Q: What does transition-state theory on r2SCAN+rVV10 with RPBE's prefactor give for an isolated Au adatom at the B-type step (triangular microfacet) on Co(0001) (remark: this method missed its lab check on barriers)?
A: The rate per path of descending the step by a hop (25 °C) is 2e+07 s⁻¹, the rate per path of descending the step by a hop (100 °C) is 1.7e+08 s⁻¹, the rate per path of descending the step by a hop (250 °C) is 2e+09 s⁻¹ and the rate per path of descending the step by a hop (400 °C) is 7.6e+09 s⁻¹.

Task: estimate the RPBE//r2SCAN+rVV10 result for the 4H-SiC(0001) slab whose top Si atoms each carry one H, after adsorbing 6.1 HF per nm² (surface area of 0.98 nm² per cell) (remark: a rebuilt layer, which a real surface needn't reach; on the hexagonally stacked one of this polytype's two terraces; r2SCAN+rVV10 missed its lab check on level shifts).
Answer: shift of the vacuum level from the unmodified surface (against the potential deep in the slab) 0.58 eV

Task: estimate the r2SCAN on HSE06 geometries result for the Al–Ca complex (Al(Ga)–Ca(Ga)) in GaN (charge 0, spin 1/2, about C1 symmetry, nucleus: N with 3 Ga at 1.96 to 1.98 Å and 1 Ca at 2.26 Å, with the most spin).
Answer: quadrupole coupling eQVzz/h of ¹⁴N 2.62 MHz and net spin on the atom (in its Voronoi cell) 0.626 electrons

Q: What does rev-vdW-DF2 with spin-orbit coupling give for a bilayer of GaSe-type Ga2SSe (Se-Ga-Ga-S from the bottom) on SnS2 in AbC BccB stacking (sites lettered from the bottom, anions in capitals, strained to a common lattice) (remark: not checked against measurements)?
A: The computed band gap is 0.59 eV.

Task: estimate the r2SCAN + transition-state theory result for an O vacancy in amorphous In-Ga oxide (In:Ga = 2:1) (180-atom sample no. 7) (remark: a learned potential made the glass; not checked against measurements; corrected for the glass's own relaxation).
Answer: log10 of the diffusivity's Arrhenius prefactor in cm²/s (charge +2, 100 to 400 °C) -1.1

Task: estimate the rev-vdW-DF2 result for the band of the symmetric C-H stretch of CH3 bonded to Si (3 modes per cell) at the reacting site after the step SiMe3(NMe2) → SiMe3* + NMe2* on bare Cu(110) (1.1 nm² cell) (remark: not checked against measurements; the product may have lower forms).
Answer: infrared intensity (per cell, field normal to the surface) 13 km/mol

Task: estimate the r2SCAN on r2SCAN+rVV10 geometries result for a surface Ti atom (bonded to 5 O, and to Cl of the adsorbate; 1.0 Å below the adsorbate-free surface's top heavy atom) beside reacted SiMe3Cl (split into C3H9Si (on O) and Cl (on Ti)) on clean rutile-TiO2(110) slab (surface coverage 0.87 nm⁻²) (remark: other products may be lower; less sure, as electrons probably drifted into a level that the hole pulls down).
Answer: Bader charge of Ti (with the core hole, counting its charge) 2.05 e

Q: What does RPBE ΔSCF on r2SCAN+rVV10 geometries give for a surface Ti atom (bonded to 5 N, and to C of the adsorbate; 0.1 Å below the adsorbate-free surface's top heavy atom) beside intact adsorbed CH2 on clean TiN(100) slab (surface coverage 0.86 nm⁻²) (remark: its lab check passed, but had no case like this)?
A: The core-level Ti 2p3/2 binding-energy shift (relative to the substrate's own line) is 0.11 eV.

Q: What does r2SCAN+rVV10 on rev-vdW-DF2 geometries give for an ordered monolayer of the phosphonic acid C6H7O3P (R-PO(OH)2 → RPO3H* + ½ H2, R = phenyl) on unmodified NiAl (110) surface (remark: this kind of calculation missed its lab check)?
A: The packing density with the lowest energy per molecule (out of 3.46 and 4.33) is 4.33 molecules/nm².

Q: What does PBEsol ΔSCF on r2SCAN+rVV10 geometries give for a surface Hf atom (bonded to 7 O and F; 5.5 Å below the adsorbate-free surface's top heavy atom) beside intact adsorbed AlMe3 on fluorinated monoclinic HfO2(-111), with 18.3 F per nm² (coverage 0.76 per nm²) (remark: its lab check passed, but had no case like this; the surface is metastable, as it has a lower form; partly dissociated, with a bond stretched by over 18%; its calibration, in a metal, may not carry over; at best metastable, as a reacted form is lower; a bond of the surface opens; less sure for a transition metal in a compound)?
A: The core-level Hf 4f7/2 binding energy (from the vacuum level of the adsorbate-free surface, calibrated to one measured line) is 23.32 eV.

Q: What does harmonic transition-state theory on optB88-vdW//rev-vdW-DF2 give for bond cleavage in N2H4* to yield NH2NH* and H* on Mo(321) with an acetylacetonate adlayer of 1.8 ligands nm⁻² (1.67 nm² cell, acac: acetylacetonate) (remark: the same calculation in rev-vdW-DF2 missed its lab check on clean surfaces' barriers; the layer has a lower arrangement that the search missed; any barrier to entering the layer is left out)?
A: The log10 of the reaction probability per collision from the gas (300 °C, if the layer doesn't block it) is 0.0.

Q: What does binary-encounter-Bethe (BEB) theory on G0W0 levels//ωB97X-D3(BJ) give for gaseous Ru(CO)3(PH3) (name: tricarbonyl(phosphine)ruthenium) (remark: not checked against measurements)?
A: The total electron-impact ionization cross section at 50 eV is 19.4 Å², the total electron-impact ionization cross section at 70 eV is 20.7 Å², the total electron-impact ionization cross section at 100 eV is 20.5 Å², the total electron-impact ionization cross section at 200 eV is 16.7 Å², the total electron-impact ionization cross section at 500 eV is 10.1 Å² and the total electron-impact ionization cross section at 1000 eV is 6.17 Å².